Simulation summary

Calculations on the etch step (*Ge)2(*GeCl)SiCl + Cl(g) → (*Ge)(*GeCl)SiCl2 + *Ge• (Cl• breaking the Si-Ge back bond, from the Si side) on Si0.5Ge0.5(100)(2×1) with one Cl per dimer atom (initial Si site coordination: 1 Cl at 2.04 Å + 3 Ge at 2.38/2.39/2.46 Å, A_cell = 1.22 nm²) with HSE06-D3(BJ)//r²SCAN+rVV10 (remark: this method missed its lab check on barriers; one random arrangement of the alloy; semilocal DFT tends to lower or remove radicals' barriers; the saddle may be that of another motion; without the halogen atom's spin-orbit coupling) yield an apparent activation barrier relative to the separated reactants of -0.23 eV.

Calculations on the silicon–fluorine complex (Si(Zr)–F(O)) in baddeleyite (ZrO2) (charge 0, spin 1/2, on the O site with 4 Zr at a mean 2.21 Å, about C1 symmetry, nucleus: O with 3 Zr at 2.08 to 2.18 Å, 2.67 Å from the atom with the most spin) with DD-PBE0 on HSE06 geometries (remark: this charge is never the stable one) yield a ¹⁷O hyperfine coupling (Axx + Ayy + Azz)/3 of -26.1 MHz, a ¹⁷O anisotropic hfi parameter (A∥ − a)/2 of -3.69 MHz, an oxygen-17 quadrupole coupling constant (QCC) of 0.85 MHz and a site spin magnetisation (Voronoi-cell integration) of 0.040 electrons.

With LAK on r²SCAN geometries, we obtain for a Ga atom (bonded to 4 O; 3.60 Å from the defect) at an O vacancy holding one H (charge +1; as H on metal; the missing O was bonded to 1 In and 2 Ga; nearest metals Ga at 1.6 Å, Ga at 2.0 Å, In at 2.5 Å, Ga at 3.3 Å and Ga at 3.6 Å) in amorphous indium-gallium oxide (1:5 In:Ga) (remark: such values missed their lab check; a learned potential made the glass) a C_Q(⁷¹Ga) of 23.7 MHz.

With transition-state theory on ωB97M-V//r²SCAN+rVV10, we obtain for the ligand transfer F* + GaCl3 → Cl* + GaFCl2, which hands Cl to a top Si atom (originally bonded to 3 O and 1 F) on am-SiO2 with 4.1 F per nm² of surface (surface area of 1.45 nm² per cell) (remark: r2SCAN+rVV10 missed its lab check on barriers; one patch of a glass that a learned potential made; the products lie above the transition state; the surface is metastable, as it has a lower form) a base-10 logarithm of the forward rate per unoccupied site in s⁻¹, from the gas at 1 Torr, 150 °C of -6.9, a base-10 logarithm of the forward rate per unoccupied site in s⁻¹, from the gas at 1 Torr, 250 °C of -5.5, a base-10 logarithm of the forward rate per unoccupied site in s⁻¹, from the gas at 1 Torr, 350 °C of -4.5, a log10(k/s⁻¹) from the adsorbed state at 150 °C of -3.4, a log10(k/s⁻¹) from the adsorbed state at 250 °C of -0.5 and a log10(k/s⁻¹) from the adsorbed state at 350 °C of 1.5.

Calculations on an interstitial oxygen atom (O(i)) in InP (charge 0, C1 but nearly Cs symmetry, local vibrational mode: the highest of 5 found about its light atoms, mainly a stretch of P-O) with DFT (r2SCAN) (remark: the defect has a further local mode, which wasn't calculated) yield a fractional contribution of the defect's oxygen atom to the kinetic energy of the mode of 0.74, a fraction of the mode's kinetic energy on a P atom 1.58 Å from the defect's O atom of 0.25 and an angular deviation from ⟨111⟩ of the motion of the oxygen atom in the defect of 11 deg.

Calculations on phosphorus incorporated on the magnesium sublattice (P(Mg)) in ordered Mg0.125Zn0.875Se (space group F-43m, #216) (ordered alloy, chemical potentials referenced to the elemental phases) with rev-vdW-DF2 with HSE06 band edges (remark: not checked against measurements) yield a formation energy with the Fermi level at midgap of 4.07 eV and a thermodynamically stable charge state at EF = E_VBM + Eg/2 of 1 e.

Calculations on Ir migration by the vacancy mechanism in VN (space group P-6m2) (on N's site, paired with a vacancy of N) with DFT (r2SCAN) (remark: not checked against measurements; an upper bound; activation energies built on it missed their lab check) yield a 3D migration barrier of 3.90 eV and a maximum saddle-point energy of the dopant-moving jumps, with the lowest dopant–vacancy pair as zero of 1.03 eV.

Calculations on the reaction HF(g) → HF(surface, split or whole) on AlN (0001) face bearing NH3 on one in four first-layer Al atoms and NH2 on all the others, once it has adsorbed 2.0 HF/nm² (surface area of 1.00 nm² per cell) with r²SCAN+rVV10 (remark: not checked against measurements; the polar slab has an unscreened field) yield a coverage-averaged reaction energy, 0 → this coverage of -1.85 eV and an average reaction energy from 1.0 per nm² to this coverage of -1.80 eV.

Calculations on the reaction ZrCp2Cl* → ZrCp2* + Cl* on Si-terminated ZrSi2(021) (axes c < a < b) with RPBE//rev-vdW-DF2 (remark: this method puts whole depositions too far uphill) yield a reaction energy with each species adsorbed separately of -0.30 eV.

With PBEsol on r²SCAN+rVV10 geometries, we obtain for a shorted capacitor of wurtzite AlN (0001) on Pt(111) and under Ti-ended TiN(111) (8 cation planes thick, fcc Pt and rock-salt TiN strained to fit the film, abrupt single-domain model) (remark: not checked against measurements; an electrode reconstructed; such voltages were far off in lab checks, mostly with the wrong sign) a built-in potential difference at zero D field (electron SBH, top minus bottom) of -0.97 V.

With r²SCAN on HSE06 geometries, we obtain for Ge on La's site next to a vacancy of O in hexagonal La2O3 (space group P-3m1) (charge 0, spin 1/2, on the O site with 4 La at a mean 2.39 Å, about Cs symmetry, nucleus: La with 7 O at 2.34 to 2.94 Å, 3.89 Å from the atom with the most spin, mean of 2 alike) (remark: this charge is never the stable one) a site spin magnetisation (Voronoi-cell integration) of 0.015 electrons.

With DFT (r2SCAN), we obtain for Cr on Ti's site in rutile TiO2 (space group P42/mnm) (net spin 0 μB at charge +2 and 1 μB at charge +1) (remark: a lower electronic state was found; depends on the cell's size; such barriers missed their lab check, and real ones can be far lower) an electron capture barrier from Marcus theory (initial charge state +2) of 0.26 eV.